DFT results

NH-terminated TiN(111) with NH at every N site of the next layer, reaction N-H* + Zr(NMe2)4 → N-Zr(NMe2)3* + HNMe2 (first ligand exchange), cell cross-section 0.93 nm² parallel to the surface | r²SCAN+rVV10 | length of the new Zr-N bond in the product: 2.24 Å